{"compound": "aluminum (Al)", "space_group": "Fm-3m, no. 225", "system": "cleavage along a (111) plane doped with Rh at Al sites, 3.63 Rh per nm² or 1 per 4 primitive cells of the plane, neutral cell, cut between atomic planes 2.30 Å apart", "method": "r2SCAN+rVV10 on r2SCAN geometries", "remark": "not checked against measurements", "change in rigid work of separation per Rh atom relative to the pure crystal [eV]": 0.42, "critical stress σ_c for rigid cleavage, estimated at the r²SCAN peak-stress opening [GPa]": 16.1, "relative change in peak traction compared with the pure crystal, estimated at the r2SCAN peak opening [%]": 15.0}